Within r2SCAN meta-GGA, O11P2Re2 (No. 62) is found to have a density of 5.25 g/cm³.
GaSc (No. 221) was studied in r2SCAN meta-GGA, where its Re εr at 633 nm wavelength equals -1.3 and its ε″(633 nm) equals 27.
Within r2SCAN meta-GGA, LaMgScZn (No. 99) is found to have a magnetic moment per atom of 0.07 μB per atom.
SrNpVO6 (P312) was studied in r2SCAN meta-GGA, where its calculated min. direct gap equals 0.60 eV and its bandgap calculated with spin–orbit coupling (SOC) equals 0.36 eV.
Within r²SCAN+rVV10, Cl5FGe3 (No. 8) is found to have a volume per atom of 25.9 Å3/atom.
Within r2SCAN meta-GGA, Nb4WRh (P2/m) is found to have a calculated bandgap of 0.00 eV.
AsPaS4 (No. 5) was studied in r²SCAN+rVV10 shifted to the HSE06 gap, where its RI at 589 nm (almost normal to the bc plane) equals 2.69, its refractive index n along [010] at λ = 589 nm equals 3.11 and its RI at 589 nm (6° from the c axis) equals 3.53.
Within r²SCAN+rVV10, CsAuPSe2S (C2/m) is found to have an incompressibility of 18 GPa.
Within r2SCAN meta-GGA, Na3LiPa2S6 (C2/m) is found to have an E_hull of 1 meV per atom, an atomization energy per atom of 4.69 eV/atom, a density of 4.38 g/cm³ and a ΔHf (incl. SOC) of -1.746 eV/atom.
Within r2SCAN meta-GGA, NbPd9Sn2 (No. 123) is found to have an incompressibility of 178 GPa.
Within r2SCAN meta-GGA, Al4AuBa2In3 (No. 115) is found to have an Im ε_inter at ħω = 0.5 eV of 63, an Im ε_inter at ħω = 0.75 eV of 30, an Im ε_inter at ħω = 1 eV of 21, an Im ε_inter at ħω = 1.25 eV of 16, an Im ε_inter at ħω = 1.5 eV of 20 and an Im ε_inter at ħω = 2 eV of 27.
Cs2RbTl3Cl6 (C2/m) was studied in r²SCAN+rVV10, where its dNN(Tl–Cl) equals 3.13 Å, its dNN(Rb–Cl) equals 3.24 Å and its dNN(Cs–Cl) equals 3.39 Å.
Pd3Pt3Ti2 (No. 194) was studied in r2SCAN meta-GGA (remark: metallic, and in good metals electrons carry most of the heat), where its carrier thermal conductivity at 300 K according to the Wiedemann–Franz law equals 19 W m⁻¹ K⁻¹, its K/G equals 2.21, its speed of longitudinal sound waves equals 5.13 km/s, its shear wave velocity equals 2.73 km/s, its vm equals 3.05 km/s, its Debye temp. equals 369 K and its minimum lattice contribution to the thermal conductivity equals 0.97 W m⁻¹ K⁻¹.
Within r²SCAN+U, AcMoO4 (No. 88) is found to have an E(VB) − E(VB−1) in the spin channel of the valence-band maximum of 0.06 eV.
Within r²SCAN+rVV10, C14H14N4O3 (No. 2) is found to have a calculated bandgap of 1.47 eV.
PbNi2GeO6 (R3) was studied in r²SCAN+U, where its ab-plane hole mass equals 6.6 m0 and its hole effective mass along c equals 11 m0.